DFT results

Q: What does GGA-PBEsol give for ordered Hf₀.₂₅Zr₀.₇₅O₂ (I-42m) (-1.5% biaxial strain in the (110) plane)?
A: The strain energy is 4.819 meV/atom and the half-trace of the in-plane stress tensor (compression negative) is -4.788 GPa.

Task: estimate the GGA-PBEsol result for Ga2AlBN4 (Pm) (-3% biaxial strain in the (001) plane).
Answer: strain energy 26.34 meV/atom and half-trace of the in-plane stress tensor (compression negative) -14.92 GPa

Task: estimate the r²SCAN result for InAlPSb (R3m) (+2% biaxial strain in the (0001) plane, other dimensions held).
Answer: strain energy 9.733 meV/atom and half-trace of the in-plane stress tensor (compression negative) 2.721 GPa

Task: estimate the PET-OMAD-S (machine-learned potential) result for ordered Ge₀.₇₅Si₀.₂₅ (R3m) (-2% biaxial strain in the (10-10) plane).
Answer: strain energy 8.169 meV/atom and half-trace of the in-plane stress tensor (compression negative) -3.034 GPa

Q: What does GGA-PBE give for Ba₂BiTaO₆ (Pmm2) (+3% biaxial strain in the (100) plane)?
A: The strain energy is 9.350 meV/atom and the half-trace of the in-plane stress tensor (compression negative) is 2.756 GPa.

Q: What does PET-MAD-S 1.6 (machine-learned potential) give for tellurium (Te) (Pm-3m) (-2% biaxial strain in the (001) plane)?
A: The strain energy is 8.888 meV/atom and the half-trace of the in-plane stress tensor (compression negative) is -2.319 GPa.

Q: What does rev-vdW-DF2 give for Sn₆S₅Se (Amm2) (-1% biaxial strain in the (001) plane)?
A: The strain energy is 2.049 meV/atom and the half-trace of the in-plane stress tensor (compression negative) is -1.201 GPa.

Q: What does WC give for AlBN₂ (P3m1) (-2.4% biaxial strain in the (0001) plane)?
A: The strain energy is 17.60 meV/atom and the half-trace of the in-plane stress tensor (compression negative) is -14.79 GPa.

Q: What does r2SCAN+D3(BJ)-ATM give for Zn2SeS (P3m1) (+1% uniaxial strain along [11-20])?
A: The strain energy is 0.564 meV/atom and the uniaxial stress (tension positive) is 0.862 GPa.

Q: What does PET-OMAD-S (machine-learned potential) give for TaNbCN (P3m1) (+1% uniaxial strain along [1-100], other dimensions held)?
A: The strain energy is 1.675 meV/atom and the uniaxial stress (tension positive) is 4.729 GPa.

Task: estimate the PBE+D3(BJ) result for In₂GaAs₃ (Imm2) (+2% biaxial strain in the (001) plane).
Answer: strain energy 4.906 meV/atom and half-trace of the in-plane stress tensor (compression negative) 1.472 GPa

Q: What does MEAM (force field) give for hexagonal close-packed iridium (-1.5% biaxial strain in the (11-20) plane)?
A: The strain energy is 15.55 meV/atom and the half-trace of the in-plane stress tensor (compression negative) is -11.90 GPa.

Task: estimate the SCAN result for CuAu-ordered Ga2SbAs (P-4m2) (-1.6% biaxial strain in the (110) plane).
Answer: strain energy 4.314 meV/atom and half-trace of the in-plane stress tensor (compression negative) -1.889 GPa

Q: What does PET-OMat-S (machine-learned potential) give for Ni2HfTiO6 (R3) (+1.6% biaxial strain in the (0001) plane)?
A: The strain energy is 6.414 meV/atom and the half-trace of the in-plane stress tensor (compression negative) is 5.891 GPa.

Q: What does GGA-PBEsol give for ScGa3N4 (Pm-3m) (+1.5% biaxial strain in the (110) plane, other dimensions held)?
A: The strain energy is 6.972 meV/atom and the half-trace of the in-plane stress tensor (compression negative) is 7.484 GPa.

Q: What does GFN1-xTB (tight binding) give for CaGa₄O₇ (C2/c) (-1% biaxial strain in the (001) plane)?
A: The strain energy is 1.252 meV/atom and the half-trace of the in-plane stress tensor (compression negative) is -1.536 GPa.

Task: estimate the Stillinger-Weber (force field) result for wurtzite cadmium telluride (P6₃mc) (+1% biaxial strain in the (0001) plane).
Answer: strain energy 1.695 meV/atom and half-trace of the in-plane stress tensor (compression negative) 0.791 GPa

Task: estimate the r²SCAN result for Ga₃P₂Sb (P3m1) (-3% biaxial strain in the (0001) plane, other dimensions held).
Answer: strain energy 25.63 meV/atom and half-trace of the in-plane stress tensor (compression negative) -6.216 GPa

Q: What does SevenNet-l3i5+D3(BJ) (machine-learned potential) give for InAlO3 (R32) (+2% biaxial strain in the (10-10) plane)?
A: The strain energy is 7.932 meV/atom and the half-trace of the in-plane stress tensor (compression negative) is 5.847 GPa.

Task: estimate the GFN1-xTB (tight binding) result for ordered In₀.₆Ga₀.₄N (Cm) (+0.75% uniaxial strain along [010]).
Answer: strain energy 0.265 meV/atom and uniaxial stress (tension positive) 0.734 GPa

Q: What does MACE-MPA-0 (machine-learned potential) give for willemite-II silicon nitride (+3% uniaxial strain along [001])?
A: The strain energy is 6.794 meV/atom and the uniaxial stress (tension positive) is 7.589 GPa.

Q: What does vdW-DF-cx give for MnWCoNi (Fmmm) (+0.75% biaxial strain in the (001) plane) (remark: doubtful: it includes the strain energy of another functional's geometry)?
A: The strain energy is -5.684 meV/atom.

Task: estimate the GGA-PBE result for Sc₂CS (P3m1) (-2.25% biaxial strain in the (0001) plane).
Answer: strain energy 7.238 meV/atom and half-trace of the in-plane stress tensor (compression negative) -2.562 GPa

Task: estimate the PET-OMAD-S (machine-learned potential) result for ordered Sn₀.₅Ge₀.₅ (Fmmm) (+0.75% shear strain between [010] and [100]).
Answer: strain energy 0.100 meV/atom and shearing stress (τ) 0.185 GPa